DFT results

1. rhombohedral YAg₃Te₃ in R3̄, no. 148, hole-type charge carriers: HSE06 + spin-orbit coupling S at carrier concentration 1e+18 cm⁻³ and T = 900 K 572 μV K⁻¹, S at carrier concentration 1e+19 cm⁻³ and T = 900 K 379 μV K⁻¹, S at carrier concentration 1e+20 cm⁻³ and T = 900 K 216 μV K⁻¹, S at carrier concentration 1e+21 cm⁻³ and T = 900 K 81 μV K⁻¹
2. ilmenite cadmium metastannate, hole-type charge carriers: HSE06 + spin-orbit coupling S at carrier concentration 1e+18 cm⁻³ and T = 900 K 923 μV K⁻¹, S at carrier concentration 1e+19 cm⁻³ and T = 900 K 725 μV K⁻¹, S at carrier concentration 1e+20 cm⁻³ and T = 900 K 527 μV K⁻¹, S at carrier concentration 1e+21 cm⁻³ and T = 900 K 329 μV K⁻¹
3. Na5H7Se4O18 in P-1, electrons: r²SCAN + spin-orbit coupling S at carrier concentration 1e+18 cm⁻³ and T = 900 K -571 μV K⁻¹, S at carrier concentration 1e+19 cm⁻³ and T = 900 K -374 μV K⁻¹, S at carrier concentration 1e+20 cm⁻³ and T = 900 K -186 μV K⁻¹, S at carrier concentration 1e+21 cm⁻³ and T = 900 K -47 μV K⁻¹
4. Ir2S3 in Pbcn, holes: HSE06 + spin-orbit coupling S at carrier concentration 1e+18 cm⁻³ and T = 900 K 663 μV K⁻¹, S at carrier concentration 1e+19 cm⁻³ and T = 900 K 466 μV K⁻¹, S at carrier concentration 1e+20 cm⁻³ and T = 900 K 278 μV K⁻¹, S at carrier concentration 1e+21 cm⁻³ and T = 900 K 132 μV K⁻¹
5. triclinic Ba₃(PSe₄)(PO₄) in P1̄, no. 2, hole-type charge carriers: HSE06 + spin-orbit coupling S at carrier concentration 1e+18 cm⁻³ and T = 900 K 621 μV K⁻¹, S at carrier concentration 1e+19 cm⁻³ and T = 900 K 423 μV K⁻¹, S at carrier concentration 1e+20 cm⁻³ and T = 900 K 228 μV K⁻¹, S at carrier concentration 1e+21 cm⁻³ and T = 900 K 71 μV K⁻¹
6. trigonal ScInSnF₆ in P3m1, no. 156, hole-type charge carriers: r²SCAN + spin-orbit coupling (remark: The holes are so heavy that they may hop rather than move in bands, which the calculation assumes) S at carrier concentration 1e+18 cm⁻³ and T = 900 K 810 μV K⁻¹, S at carrier concentration 1e+19 cm⁻³ and T = 900 K 611 μV K⁻¹, S at carrier concentration 1e+20 cm⁻³ and T = 900 K 412 μV K⁻¹, S at carrier concentration 1e+21 cm⁻³ and T = 900 K 210 μV K⁻¹
7. K2CuP in Cmcm, holes: r²SCAN + spin-orbit coupling (remark: The undoped crystal's own electrons and holes change the coefficient by 10 μV/K or more up to 10¹⁸ per cm³ at 900 K, and the second set's often at heavier doping and lower temperature too. Those values hang on the gap, and on giving electrons and holes the same relaxation time. r2SCAN usually makes a gap too narrow. HSE06 gives these bands a gap of 1.88 eV) S at carrier concentration 1e+18 cm⁻³ and T = 900 K 762 μV K⁻¹, S at carrier concentration 1e+19 cm⁻³ and T = 900 K 617 μV K⁻¹, S at carrier concentration 1e+20 cm⁻³ and T = 900 K 420 μV K⁻¹, S at carrier concentration 1e+21 cm⁻³ and T = 900 K 227 μV K⁻¹
8. monoclinic BiIn₃S₄ in Cc, no. 9, electron carriers: r²SCAN + spin-orbit coupling (remark: The undoped crystal's own electrons and holes change the coefficient by 10 μV/K or more up to 10¹⁸ per cm³ at 900 K, and the second set's often at heavier doping and lower temperature too. Those values hang on the gap, and on giving electrons and holes the same relaxation time. r2SCAN usually makes a gap too narrow. HSE06 gives these bands a gap of 1.05 eV) S at carrier concentration 1e+18 cm⁻³ and T = 900 K -426 μV K⁻¹, S at carrier concentration 1e+19 cm⁻³ and T = 900 K -294 μV K⁻¹, S at carrier concentration 1e+20 cm⁻³ and T = 900 K -131 μV K⁻¹